First-principles data

gas-phase reaction SeEt2 + HF → SeEtF + C2H6; transition-state theory on ωB97M(2)//PBE0-D3(BJ) (remark: not checked against measurements; the barrier from the reactants' complex may be much higher); log10 of the effective first-order rate constant in s⁻¹ for 100 Pa of coreactant at 200 °C: -30.4; log10 of the effective first-order rate constant in s⁻¹ for 100 Pa of coreactant at 300 °C: -24.5; log10 of the effective first-order rate constant in s⁻¹ for 100 Pa of coreactant at 400 °C: -20.3
slab model of the orthorhombic Pbcn ZrO2 (100) surface (free-standing, 6 cation layers), indexed in a 5.0 × 5.6 × 5.2 Å basis, double-sided H2O adsorption, 1 per side per 29 Å² cell; one-shot HSE06 on r2SCAN+rVV10 orbitals and geometries (remark: the same calculation in r2SCAN+rVV10 missed its lab check; the Pbcn crystal isn't quite a minimum); surface energy σ (mean of both faces, relative to the crystal and free H2O at 0 K): 0.90 J m⁻²; energy of adsorption on the initially bare film, per H2O (negative when energetically favoured): -2.120 eV
rutile-phase TiO2, I-4 structure, constrained to the WO2 lattice in the (001) film plane; DFT-LDA (remark: not checked against measurements); ΔE_strain relative to the unstrained structure: 226.5 meV per formula unit; mean biaxial stress (negative if compressive): 11.6 GPa; applied biaxial strain (positive for tension): 6.77 %
In-doped wurtzite AlN with In on 16.7% of cation sites, relaxed lattice parameters and positions (zero stress), one Al40In8N48 SQS, no configurational averaging; HSE06 hybrid DFT; open-circuit LA velocity along c, vL^D: 9.59 km/s
α-cristobalite SiO2(101) slab bearing 4.9 single silanols (≡Si-OH) per square nanometer of surface, band of the antisymmetric Hf-Cl stretch of Cl bonded to Hf (one mode per cell) at the reacting site before the step O-HfCl3* + NH3 → O-HfCl2(NH2)* + HCl (earlier: HfCl4 binds at O-H and loses Cl as HCl), cell area 1.6 nm²; r2SCAN+rVV10 (remark: not checked against measurements; less sure, as it couples to atoms that were held); integrated IR absorption intensity per cell, polarised along the surface normal: 5.7 km/mol
I⁻ formation from gaseous SbH2I by electron-induced ion-pair dissociation, leaving SbH2⁺; B2GP-PLYP-D3(BJ)//ωB97X-D3(BJ) (remark: not checked against measurements); thermochemical threshold Eth(0 K): 7.81 eV
Nb3Sb (Pm-3n), crystal structure from r2SCAN; HSE06 + Boltzmann transport with a constant mean free path (remark: the same calculation in r2SCAN missed its lab check; the mean Hall coefficient's sign depends on the scattering that is assumed); ordinary Hall effect (OHE) coefficient at 295 K (weak field, negative for electrons): 6.69 ×10⁻¹⁰ m³/C
surface reaction CH2NH_ads → CHNH_ads + H_ads on single-crystal Ru(10-15); optB88-vdW//rev-vdW-DF2 (remark: not checked against measurements); reaction energy at infinite separation of the adsorbed species: -0.27 eV
adsorbed atomic N on substrate-free monolayer MoS2, 0.72/nm² coverage; r2SCAN+rVV10; E_def(surface): 0.05 eV; interaction energy of the deformed adsorbate and surface: -1.17 eV; nonlocal dispersion component of E_ads: -0.09 eV; change in vibrational zero-point energy (ZPE) due to adsorption: 0.07 eV; maximum adsorbate vibrational wavenumber (harmonic approximation): 995 1/cm
dissociative (e,2e) ionization of gas-phase Rh(OH) to OH⁺ and neutral Rh; ωB97M-V//ωB97X-D3(BJ) (remark: not checked against measurements; a ground state's spin is unsure; an atom's spin-orbit lowering may be too small); thermochemical threshold Eth(0 K): 16.19 eV
Si (elemental silicon), O interstitial defect adjacent to substitutional Al, charge state -1, C1 symmetry, close to Cs; PBEsol at r2SCAN's lattice; d(O–Si) at the defect (64-atom host supercell, 1 k-point): 1.619 Å; d(Al–O) at the defect (64-atom host supercell, 1 k-point): 1.720 Å
4H-carborundum, Cl substituting for C, Wyckoff 2b site, 4-fold coordinated by Si, mean neighbour distance 1.88 Å; DD-RSH-CAM (remark: this charge state isn't settled); nearest-neighbor Cl-Si distance (charge state +3): 2.27 Å; Cl displacement from the ideal lattice site, charge state +3: 0.01 Å; nearest-neighbor Cl-Si distance (charge state +2): 2.26 Å; Cl displacement from the ideal lattice site, charge state +2: 0.01 Å; nearest-neighbor Cl-Si distance (charge state 0): 2.24 Å; Cl displacement from the ideal lattice site, charge state 0: 0.03 Å
Si-Si scission by H2O(l) (Si model cluster: Si(SiH3)(OH)F-SiH3), associative mechanism in pure water, 3 extra explicit H2O, alternative to the lowest-energy path found; LC-ωPBE-D3(BJ)/SMD//B3LYP-D4 (remark: this method missed its lab check); effective activation Gibbs energy at 25 °C (maximum rise above the lowest preceding minimum, reactants included): 99.3 kJ mol⁻¹
bare β-Ga2O3(010), ligand transfer O* + SiF4 → O-SiF3* + F*, which hands F to a top Ga atom (originally bonded to 3 O), 1.37 nm² cell; rev-vdW-DF2//r2SCAN+rVV10 (remark: not checked against measurements; a higher saddle may lie on the way; the saddle covers only a later part of the step; the saddle covers only part of the step; the surface is metastable, as it has a lower form); reverse reaction barrier: 0.29 eV
Sb_Ga defect in a free-standing GaTe monolayer; dielectric-dependent range-separated hybrid r2SCAN (remark: a charge is only barely stable); stable defect charge q (EF = midgap): 0.00 e; maximum stable charge state: 2 e; q_min (stable charge states): -2 e
Hf0.5Zr0.5O2:Ga (6.25 cat%) in the monoclinic P21/c phase with compensating V_O on 1.56% of sites, polar-phase (111) in-plane lattice, ε∥ = -2%, this phase in its lowest-energy epitaxial orientation, single quasirandom Hf15Zr15Ga2O63 supercell; r2SCAN meta-GGA (remark: not checked against measurements; the monoclinic phase is strongly distorted); calculated bandgap energy (counting any defect levels): 4.37 eV
rutile-type TiO2–GeO2 superlattice with (100) interfaces, alternating blocks of 3 and 3 cation layers, unstressed cell, P2/m, crystallographic axes of ideal rutile; PBEsol on r2SCAN+rVV10 geometries (remark: not checked against measurements); average BEC of O along a: -2.48 e; mean Born charge of oxygen in the b direction: -2.52 e; ⟨Z*cc⟩ of O: -3.03 e
reaction in which water breaks the Si-F bond of aqueous Si(OH)2F-F, in neat water with 3 additional explicit waters, associative route; LC-ωPBE-D3(BJ)/SMD//B3LYP-D4 (remark: this method missed its lab check); G(product complex) − G(separated reactants) at 25 °C: 18.3 kJ mol⁻¹
amorphous In-Ga-Zn-O (In:Ga:Zn = 5:1:3), O atom (bonded to 4 In at 2.15 to 2.22 Å) (the highest in coupling of 3 such), defect-free, melt-quenched sample 1; r2SCAN meta-GGA (remark: such values missed their lab check; a learned potential made the glass); C_Q (e²qQ/h) of ¹⁷O: 2.63 MHz; asymmetry parameter of the nuclear quadrupole interaction: 0.70
GaAs (gallium monoarsenide) (F-43m), Mn substituting for Ga at an intrinsic stacking fault (ISF) on (111), net charge -1, measured from its energy in the bulk on whichever side of the polar fault is lower in energy; r2SCAN (VASP) (remark: not checked against measurements; uncertain by about 0.005 eV from the potential step across the fault); segregation energy in a hexagonally stacked layer 0.4 Å from the fault centre towards the cation face: -0.025 eV; relative energy of the site in a hexagonally stacked layer 2.9 Å from the fault centre towards the anion-terminated face: -0.024 eV; site energy at 3.7 Å from the fault center toward the cation face (cubic stacking): 0.001 eV; site energy at 10.2 Å from the fault center toward the cation face (cubic stacking): 0.002 eV
Ti2N (dititanium nitride) (P42/mnm), W substituting for Ti; RPBE on r2SCAN geometries (remark: not checked against measurements); solution energy of W relative to bulk W and bulk Ti: 1.47 eV
gas-phase dissociative ionization e⁻ + BF3(NHMe2) → BF2(NHMe2)⁺ + F + 2 e⁻; PBE0-D3(BJ)//ωB97X-D3(BJ) (remark: not checked against measurements); thermochemical threshold Eth(0 K): 12.16 eV
pristine W(110), ordered monolayer of the thiol C12H23F3S (R-SH → RS* + ½ H2, R = 12,12,12-trifluorododecyl), coverage 4.72 molecules nm⁻², 1 per surface cell; rev-vdW-DF2 (remark: this kind of calculation missed its lab check; such tilts were far too large); tilt angle of the tails relative to the surface normal: 34 °
Pt in place of one Co atom 2.1 Å below the Al/Co-terminated CoAl(110) surface; rev-vdW-DF2 (remark: this method missed its lab check on pure metals); Pt-for-Co substitutional energy E_subst (reference states: pure solid Pt, pure ferromagnetic solid Co): -0.81 eV; E_seg (vs. equivalent site 4.1 Å deep, negative when this site is preferred): -0.26 eV
aqueous species Hg(C6H5N3)(OH)(H2O)2⁺, distorted seesaw, singlet, ligand bound by 1 ring N, protonated at ring N; ligand, in any protonation state: benzotriazole; ωB97M-V/SMD//B3LYP-D4 with no outer waters; HOMO energy: -9.517 eV; lowest virtual orbital energy εL (possibly a diffuse state): -0.081 eV; Gibbs energy of solvation in a continuum solvent: -297.4 kJ mol⁻¹; dipole moment relative to the centre of mass: 11.75 D
AlN (aluminium nitride), As substituting for Al; HSE06 hybrid DFT (remark: a charge may not be stable; the host's gap may be too narrow); (2−/4−) transition level above the valence band: 5.54 eV; (2−/4−) transition level below the conduction band: 0.06 eV
amorphous InGaZnO4, H atom (of a hydroxyl; nearest O at 1.013 and 1.51 Å; its O has Ga at 1.89 Å (which has 5 O), In at 2.09 Å (5 O)) at an O vacancy holding two H (charge +2; as one H on metal and a hydroxyl; the missing O was bonded to 2 In and 1 Zn; nearest metals In at 2.0 Å, In at 2.3 Å, Zn at 2.7 Å, Ga at 3.4 Å and Ga at 3.6 Å); LAK on r2SCAN geometries (remark: such values missed their lab check, which had only other elements; a learned potential made the glass; the structure isn't a minimum in HSE06); ²H quadrupole coupling constant C_Q: 0.156 MHz; asymmetry parameter of the nuclear quadrupole interaction: 0.07
A15 PtMo3 (Pm-3n), crystal structure from r2SCAN; PBEsol + Boltzmann transport with a constant relaxation time (remark: the same calculation in r2SCAN missed its lab check on Hall coefficients for a constant mean free path; the lattice has imaginary phonons at 295 K in one or more functionals); ordinary Hall effect (OHE) coefficient at 295 K (weak field, negative for electrons): -1.21 ×10⁻¹⁰ m³/C
inverse perovskite PbBa3O, crystal structure from r2SCAN; DFT (PBEsol) (remark: without dispersion, so weakly bound layers or chains may lie too far apart; its Fermi surface is small, so slight doping could change this greatly; it has a gap, or nearly one, in some functional, so may be no metal); product of bulk resistivity and electron mean free path, ρ₀λ, for constant mean free path: 506 ×10⁻¹⁶ Ω m²
a free-standing (10-10) film of 6 cation layers cut from wurtzite (P63mc) GaN, 2×1 cell, with 2 HCl taken up on each face per 33 Å² cell; r2SCAN+rVV10 (remark: not checked against measurements); ⟨d_bond⟩ in cation layer 1 from the surface (both faces averaged): 1.980 Å; ⟨d_bond⟩ in cation layer 2 from the surface (both faces averaged): 1.948 Å; ⟨d_bond⟩ in cation layer 3 from the surface (both faces averaged): 1.948 Å
gas-phase reaction Ru(CO)4(OH2) → Ru(CO)4 + H2O; ωB97M-V//PBE0-D3(BJ) (remark: this method missed its lab check); bond dissociation enthalpy (BDE) at 298 K: 33.1 kJ mol⁻¹; reaction Gibbs free energy at 298 K and 1 bar: -6 kJ mol⁻¹; reaction Gibbs free energy at 500 K and 1 bar: -34 kJ mol⁻¹; reaction Gibbs free energy at 700 K and 1 bar: -60 kJ mol⁻¹
self-trapped holes (a peroxide at charge +2) in amorphous In-Ga-Zn oxide (In:Ga:Zn = 3:1:1), on atoms within a few Å of an O site at the top of the valence band, originally bonded to Zn at 1.87 Å, Ga at 1.92 Å, In at 2.03 Å, Fermi level at the conduction band minimum, against the perfect film; r2SCAN meta-GGA (remark: a learned potential made the glass; not checked against measurements, and a related check on crystals missed; one site in one model; the holes would rather be in the valence band); energy required to form the defect in charge state +2: 1.85 eV